We ran PBE on a neutral missing nickel atom in CoNi2Al3 (#164) (periodic cell with 36 atoms) and found that its density of states within about 0.4 eV of the Fermi level is 0.559 states/eV per atom.